Within r2SCAN shifted to the HSE06 gap, monoclinic IrLa₂CaO₆ (space group P2₁/c) is found to have a calculated onset above band gap of 0.02 eV, an onset of direct absorption at 10 per μm of 1.67 eV, a direct absorption at 589 nm of 2.7 per μm and an efficiency of an ideal solar cell 0.5 μm thick by direct absorption of 18.5 %.
Within r²SCAN, tetragonal ordered Mg₀.₇₅Zn₀.₂₅Zr₃ (space group P4/mmm) is found to have a unscreened plasma energy of free electrons of 2.55 eV, a lowest plasmon of 15.74 eV, a plasmonic quality −ε1/ε2 at 633 nm of 0.26, a sunlight absorbed by an opaque piece of 37 %, a daylight through a 10 nm film of 23 % and a width of hyperbolic range of 0.00 eV.
Within r2SCAN+rVV10 shifted to the HSE06 gap, rhombohedral NpHgK₂Cl₆ (space group R3) is found to have a refractive index at 589 nm (across c) of 1.76 and a refractive index at 589 nm (along c) of 1.78.
rhombohedral Ir₃MgSc₄ (space group R-3m) was studied in r²SCAN, where its colour CIELAB (L*) equals 77, its colour CIELAB (a*) equals 2, its colour CIELAB (b*) equals 18 and its colour CIELAB (C*) equals 18.
BaTeSe2 (space group C222) was studied in r2SCAN+rVV10, where its plasma frequency equals 3.52 eV, its rms Fermi velocity equals 9.73 ×10⁵ m/s, its resistivity times mean free path equals 39.1 ×10⁻¹⁶ Ω m², its lowest plasma frequency equals 0.30 eV, its highest plasma frequency equals 5.62 eV and its resistivity times mean free path along best axis equals 15.5 ×10⁻¹⁶ Ω m².
Dy3Co2Ge4 (space group C2/m) was studied in r²SCAN, where its elastic constant (C11) equals 158 GPa, its elastic constant (C12) equals 86.2 GPa, its elastic constant (C13) equals 42.6 GPa, its elastic constant (C22) equals 191 GPa, its elastic constant (C23) equals 41.1 GPa and its elastic constant (C33) equals 214 GPa.
Within r2SCAN+rVV10, the 119Sn Mössbauer spectrum of K2Pu2SnS6 (space group C2/m) is found to have an isomer shift against CaSnO3 or SnO2 (Sn) of 1.29 mm/s, a quadrupole splitting (Sn) of 0.37 mm/s, a field gradient Vzz (Sn) of -4.43 ×10²¹ V/m² and a field gradient's asymmetry (Sn) of 0.32.
Within r2SCAN+U, BiIn2CrO6 (space group R3) is found to have a field gradient Vzz (Bi) of 12.5 ×10²¹ V/m², a field gradient's asymmetry (Bi) of 0.00, a quadrupole coupling size (Bi) of 127 MHz, a highest NQR line (Bi) of 21.2 MHz, a field gradient Vzz (Cr) of 0.099 ×10²¹ V/m² and a field gradient's asymmetry (Cr) of 0.00.
Nb2IrSe6 (space group C2/m) was studied in r2SCAN+rVV10, where its formation energy equals -0.76 eV/atom.
Within r²SCAN, HfTi2AlC (space group P4/mmm) is found to have a plasma frequency of 3.40 eV, a rms Fermi velocity of 3.17 ×10⁵ m/s, a resistivity times mean free path of 14.1 ×10⁻¹⁶ Ω m², a lowest plasma frequency of 3.26 eV, a highest plasma frequency of 3.66 eV and a resistivity times mean free path along best axis of 12.4 ×10⁻¹⁶ Ω m².
Within r²SCAN, orthorhombic PdHoAs (space group Pnma) is found to have a bulk modulus of 119 GPa.
triclinic Mn₃P₂O₈ (space group P-1) was studied in r2SCAN+U, where its Curie Weiss temperature equals -53 K.
Within r²SCAN, Cs3AgF7 (space group P4/mbm) is found to have a spin polarisation of current of 93 %.
Within r2SCAN+rVV10, monoclinic NpTl₂O₂Cl₄ (space group C2/m) is found to have a magnetisation of 0.053 T.
tetragonal MgK₂GeSe₄ (space group I-42m) was studied in r2SCAN+rVV10 shifted to the HSE06 gap, where its onset of direct absorption at 1 per μm equals 3.51 eV, its calculated onset above band gap equals 0.61 eV, its onset of direct absorption at 10 per μm equals 3.67 eV, its direct absorption at 589 nm equals 0.00 per μm and its efficiency of an ideal solar cell 0.5 μm thick by direct absorption equals 1.3 %.
Within r²SCAN, TaPd5Au2 (space group I4/mmm) is found to have a colour CIELAB (L*) of 84, a colour CIELAB (a*) of -1, a colour CIELAB (b*) of 3 and a colour CIELAB (C*) of 3.
Within r2SCAN+rVV10 shifted to the HSE06 gap, tetragonal Cs₂TeI₂Cl₄ (space group I4/mmm) is found to have a calculated onset above band gap of 0.25 eV, an onset of direct absorption at 10 per μm of 2.50 eV, a direct absorption at 589 nm of 0.00 per μm and an efficiency of an ideal solar cell 0.5 μm thick by direct absorption of 11.8 %.
ScZrMo2C3 (space group Cm) was studied in r²SCAN (remark: metallic, and in good metals electrons carry most of the heat), where its bulk over shear modulus equals 1.81, its longitudinal sound speed equals 7.19 km/s, its transverse sound speed equals 4.06 km/s, its mean sound speed equals 4.51 km/s, its Debye temperature equals 570 K and its minimum lattice thermal conductivity equals 1.5 W/(m K).
Within r²SCAN, Sc5Ag3 (space group P63/mcm) is found to have a colour CIELAB (L*) of 76, a colour CIELAB (a*) of 5, a colour CIELAB (b*) of 3 and a colour CIELAB (C*) of 6.
Within HSE, orthorhombic Nb₅O₁₂F (space group Pmma) is found to have a calculated band gap of 3.09 eV.
Within r²SCAN, orthorhombic CoAcC₂ (space group Amm2) is found to have an electrons per atom (filled shells, C 2p) of 3.2 and a band centre from the Fermi level (filled shells, C 2p) of -4.85 eV.
rhombohedral Al₄IrRh₂La (space group R-3m) was studied in r²SCAN, where its field gradient Vzz (La) equals 1.36 ×10²¹ V/m², its field gradient's asymmetry (La) equals 0.00, its quadrupole coupling size (La) equals 6.78 MHz, its highest NQR line (La) equals 1.45 MHz, its field gradient Vzz (Rh) equals -2.35 ×10²¹ V/m² and its field gradient's asymmetry (Rh) equals 0.00.
tetragonal NiCo₂ScC (space group P4/mmm) was studied in r²SCAN, where its absorption of a small sphere in water (400 to 700 nm) equals 13 μm²/μm³ and its absorption of a small sphere in water (700 to 1350 nm) equals 5.3 μm²/μm³.
orthorhombic Cu₃ScY (space group Cmcm) was studied in r²SCAN, where its volume equals 18.0 Å³/atom.